| compound | symmetry | functional | remark | formation energy [eV per atom] |
|---|---|---|---|---|
| Sn4Cu3 | C2/m, No. 12 | HSE | - | 0.03 |
| Ba2LiSbO | P4/mmm, No. 123 | MACE-MPA-0 (machine-learned potential) | - | -1.53 |
| Ag2SrSe2 | P-3m1, No. 164 | rSCAN | doubtful: it includes the strain energy of another functional's geometry | -1.01 |
| RuNiMgGa | F-43m | rVV10 | - | -0.24 |
| CrSiTe3 | R-3 | r²SCAN | doubtful: it includes the strain energy of another functional's geometry | -0.33 |
| RhIrMoW | Pmmm, No. 47 | DFT-LDA | - | -0.27 |
| TiGe3Te8 | P2, No. 3 | r²SCAN+SOC | doubtful: it includes the strain energy of another functional's geometry | -0.08 |
| Cu2ThSr2S5 | C2/m, No. 12 | SG4 | - | -1.51 |
| Heusler SnPd2Sc | Fm-3m, No. 225 | DFT-LDA | - | -0.93 |
| AlHfC2 | P4/mmm, No. 123 | r²SCAN-L | - | -0.19 |
| KCuH2 | I-42d | HSE | - | -0.14 |
| MoRh3Al2 | P4/mmm | WC | doubtful: it includes the strain energy of another functional's geometry | -0.77 |
| ordered CdS0.25Se0.5Te0.25 | P-4m2, No. 115 | HSE | - | -0.71 |
| RhAgCs2Cl6 | Fm-3m, No. 225 | revTPSS | doubtful: it includes the strain energy of another functional's geometry | -1.17 |
| MoNAs | Cmc21, No. 36 | r²SCAN+rVV10 | - | -0.14 |
| AlPtAuMg | F-43m, No. 216 | PET-OMat-S (machine-learned potential) | - | -0.70 |
| ordered ScAl0.5In0.5O3 | P21/c, No. 14 | r²SCAN | - | -3.13 |
| half-Heusler IrTiAs | F-43m, No. 216 | HSE | - | -1.08 |
| Zr6PtCu | Pm-3 | r²SCAN+SOC | - | -0.30 |
| InPd2Au2 | C2/m, No. 12 | optB88-vdW | doubtful: it includes the strain energy of another functional's geometry | -0.27 |
| ordered C2Ge1.5Si1.5 | Imm2, No. 44 | r²SCAN | - | 0.45 |
| Ta3NbNi4Ga4 | P-43m | SevenNet-l3i5 (machine-learned potential) | - | -0.28 |
| AuNiSr4 | P4/mmm, No. 123 | r²SCAN+rVV10 | - | -0.16 |
| Zn2AuTi | Fm-3m, No. 225 | vdW-DF-cx | - | -0.24 |
| Ga4InAgTeS3Se4 | Cm, No. 8 | GGA-PBEsol | - | -0.50 |
| HgPb3S2Te2 | P3m1, No. 156 | PET-OMat-S (machine-learned potential) | - | -0.28 |
| PbBa4TeSe4 | I4/m, No. 87 | GGA-PBEsol | - | -1.70 |
| Ni4AgZr | F-43m, No. 216 | DFT-LDA | - | -0.40 |
| Mo2ZrWS8 | P-6m2, No. 187 | rev-vdW-DF2 | - | -1.10 |
| Mg6TeS5 | P31m, No. 157 | r²SCAN | - | -1.54 |
| Ni3Pt6NbSc2 | C2/m, No. 12 | vdW-DF-cx | doubtful: it includes the strain energy of another functional's geometry | -0.82 |
| Cs2Ca2AsBi | P4mm, No. 99 | mBEEF | - | -0.87 |